Simulation summary

WC gives tetragonal niobium vanadium fluoride (NbVF6) in #139 a density of electronic states g(E) within roughly 0.4 eV on either side of the Fermi level of 0.517 states/eV per atom and a largest atomic spin magnetic moment of 2.271 μB.
DFT-r2SCAN gives orthorhombic hafnium ruthenium titanium oxide (HfRu2TiO8) in #35 a density of electronic states g(E) within roughly 0.4 eV on either side of the Fermi level of 0.473 states/eV per atom, an isotropic shear modulus μ (Hill approximation) of 99.71 GPa, a VRH-averaged elastic modulus E of 265.1 GPa, a polycrystalline Poisson's ratio ν (Hill average) of 0.329, a longitudinal wave velocity of the polycrystalline aggregate of 7.462 km s⁻¹ and an aggregate shear-wave velocity V_S of 3.766 km s⁻¹.